DFT results

CH3OH* → CH3* + OH* on CH2CHCHCH2-precovered Mo(110) (1.8 CH2CHCHCH2/nm²), 1.12 nm² cell
functional: harmonic transition-state theory on r²SCAN+rVV10//rev-vdW-DF2
remark: the same calculation in rev-vdW-DF2 missed its lab check on clean surfaces' barriers; the layer has a lower arrangement that the search missed; any barrier to entering the layer is left out
log10 of the probability of reaction per impinging gas molecule at 300 °C, provided the layer does not block it: -3.3

H loss from adsorbed CH3OH to give CH2OH* and H* on Ir(111) after preadsorption of 1.9 C5H5 per nm², 1.61 nm² cell
functional: harmonic transition-state theory on optB88-vdW//rev-vdW-DF2
remark: the same calculation in rev-vdW-DF2 missed its lab check on clean surfaces' barriers; the layer has a lower arrangement that the search missed; any barrier to entering the layer is left out
log10 of the probability of reaction per impinging gas molecule at 300 °C, provided the layer does not block it: -5.1

the reaction Ti(N(CH3)2)2Cl2* → Ti(N(CH3)2)2Cl* + Cl* on Si-terminated C54-TiSi2(111) precovered with 8.8 Si per nm², 1.36 nm² cell
functional: harmonic transition-state theory on RPBE//rev-vdW-DF2
remark: DFT didn't follow the whole path; may be too fast, as any rise to the separated fragments isn't counted
reactive sticking coefficient at 300 °C (log10): -15.5

reaction AlH3(N(CH3)3)* → AlH2(N(CH3)3)* + H* on Al-terminated Al3Ti(110) precovered with 3.6 N(CH3)2 per nm², 1.4 nm² cell
functional: harmonic transition-state theory on r²SCAN+rVV10//rev-vdW-DF2
remark: the same calculation in rev-vdW-DF2 missed its lab check on clean surfaces' barriers; the layer rearranges into a higher form than its reference, and a lower one may exist; any barrier to entering the layer is left out; may be too fast, as any rise to the separated fragments isn't counted
log10 of the probability of reaction per impinging gas molecule at 300 °C, provided the layer does not block it: -2.0

the reaction Ru(tmm)(CO)3* → Ru(CO)3* + tmm* on Ru(10-15) precovered with 8.9 O per nm², 1.69 nm² cell, tmm: trimethylenemethane
functional: harmonic transition-state theory on optB88-vdW//rev-vdW-DF2
remark: the same calculation in rev-vdW-DF2 missed its lab check on clean surfaces' barriers; the layer has a lower arrangement that the search missed; the layer rearranges into a higher form than its reference, and a lower one may exist; the search may have missed a lower arrangement of the layer; may be too fast, as any rise to the separated fragments isn't counted
log10 of the probability of reaction per impinging gas molecule at 300 °C, provided the layer does not block it: 0.0

reaction chd* → cyclo[CH2CHCHCHCHCH]* + H* on Rh(111) precovered with 1.9 (EtCp) per nm², 1.57 nm² cell, chd: 1,3-cyclohexadiene
functional: harmonic transition-state theory on rev-vdW-DF2
remark: this method missed its lab check on clean surfaces' barriers; any barrier to entering the layer is left out; may be too fast, as any rise to the separated fragments isn't counted
log10 of the probability of reaction per impinging gas molecule at 300 °C, provided the layer does not block it: 0.0

the reaction RhCl(CO)2* → Rh(CO)2* + Cl* on Si-terminated MnP-type RhSi(011) (axes b < a < c) precovered with 7.6 Cl per nm², 1.58 nm² cell
functional: harmonic transition-state theory on rev-vdW-DF2
remark: this method missed its lab check on clean surfaces' barriers; the layer rearranges into a higher form than its reference, and a lower one may exist; any barrier to entering the layer is left out; may be too fast, as any rise to the separated fragments isn't counted
log10 of the probability of reaction per impinging gas molecule at 300 °C, provided the layer does not block it: 0.0

SiH2Cl2(a) → SiH2Cl(a) + Cl(a) on Si-terminated t-WSi2(112) predosed to a coverage of 6.4 Br atoms/nm², 1.24 nm² cell
functional: harmonic transition-state theory on rev-vdW-DF2
remark: this method missed its lab check on clean surfaces' barriers; the layer has a lower arrangement that the search missed; the surface itself rearranges
log10 of the probability of reaction per impinging gas molecule at 300 °C, provided the layer does not block it: -18.0

Si3H8* → SiH3SiH2* + SiH3* on tetragonal MoSi2(112) (Si-terminated) with 5.6 I/nm² preadsorbed, 1.24 nm² cell
functional: harmonic transition-state theory on rev-vdW-DF2
remark: this method missed its lab check on clean surfaces' barriers; the barrier may be far too high, as the path may not begin at the reactant's lowest pose; the surface itself rearranges; the layer rearranges into a higher form than its reference, and a lower one may exist; the search may have missed a lower arrangement of the layer; only an estimate, as no saddle converged
log10 of the probability of reaction per impinging gas molecule at 300 °C, provided the layer does not block it: -24.8

surface reaction AlCl3(ads) → AlCl2(ads) + Cl(ads) on Al/Ni-terminated NiAl(110) initially covered with CH2CHCH2 at 3.2 per nm², 0.94 nm² cell
functional: harmonic transition-state theory on rev-vdW-DF2
remark: this method missed its lab check on clean surfaces' barriers; the surface itself rearranges; any barrier to entering the layer is left out; may be too fast, as any rise to the separated fragments isn't counted
log10 of the probability of reaction per impinging gas molecule at 300 °C, provided the layer does not block it: 0.0

elementary step BH2N(C(CH3)(NCH3))(CH3)* → BH2* + Me-amd* on the (111) surface of copper, Me-amd: N,N'-dimethylacetamidinate
functional: harmonic transition-state theory on r²SCAN+rVV10//rev-vdW-DF2
remark: the same calculation in rev-vdW-DF2 missed its lab check on barriers
reactive sticking coefficient at 300 °C (log10): -0.2

MoO2Br2(ads) → MoO2Br(ads) + Br(ads) on Mo3Si(110) (Si termination, I precoverage 5.9 nm⁻²), 1.35 nm² cell
functional: harmonic transition-state theory on optB88-vdW//rev-vdW-DF2
remark: the same calculation in rev-vdW-DF2 missed its lab check on clean surfaces' barriers; the barrier may be far too high, as the path may not begin at the reactant's lowest pose; the layer rearranges into a higher form than its reference, and a lower one may exist; only an estimate, as no saddle converged; may be too fast, as any rise to the separated fragments isn't counted
log10 of the probability of reaction per impinging gas molecule at 300 °C, provided the layer does not block it: -4.6